First-principles data

Q: What does LDA give for InAl$_4$GaN$_6$ (No. 156)?
A: The orientationally averaged effective hole mass (harmonic average) is 0.793 mₑ.

Task: estimate the PBE result for hafnium zirconate (No. 115) (under uniaxial strain of +1% in the [110] direction) (remark: doubtful).
Answer: orientationally averaged effective hole mass (harmonic average) 1.520 mₑ

Q: What does PBE give for InGaP$_2$ (No. 160)?
A: The orientationally averaged effective hole mass (harmonic average) is 0.155 mₑ.

Task: estimate the PBE result for titanium orthosilicate (No. 65).
Answer: orientationally averaged effective hole mass (harmonic average) 1.898 mₑ, Hill shear modulus 144.5 GPa and Young's modulus (Voigt–Reuss–Hill average) 359.9 GPa

Q: What does r2SCAN+rVV10 give for Sr$_2$Pb$_2$O$_3$S (No. 42)?
A: The orientationally averaged effective hole mass (harmonic average) is 0.329 mₑ.

Task: estimate the optB88-vdW result for BaB$_2$ZrO$_6$ (No. 148) (+1% (0001) biaxial strain) (remark: doubtful).
Answer: orientationally averaged effective hole mass (harmonic average) 2.551 mₑ

Task: estimate the r2SCAN result for NaLaSn$_2$O$_6$ (No. 121) (remark: doubtful).
Answer: orientationally averaged effective hole mass (harmonic average) 1.716 mₑ

Q: What does LDA give for ZnAl2Se4 (I-4) (-1% uniaxial strain along [001]) (remark: doubtful)?
A: The orientationally averaged effective hole mass (harmonic average) is 0.398 mₑ.